First-principles data

1. bare Cu(111) surface, ordered monolayer of the thiol C10H5F17S (R-SH → RS* + ½ H2, R = 1H,1H,2H,2H-perfluorodecyl), 1-molecule cell, 2.6 molecules/nm²: BEEF-vdW on rev-vdW-DF2 geometries (remark: not checked against measurements) work function of the surface without the monolayer 4.99 eV